{"formula": "a single Ag adatom on θ-TaN(0001), with a full layer of NH in the places of the next N", "xc": "rev-vdW-DF2", "remark": "an idealized termination", "shortest distance to an H atom at the most stable adsorption site [Å]": 2.39, "adsorption height at the most stable site, measured from the clean surface's topmost atom [Å]": 1.88, "Bader charge in the most favourable adsorption site [e]": -0.19, "unsigned Hirshfeld spin moment of the adatom in its ground-state adsorption site [μ_B]": 0.00}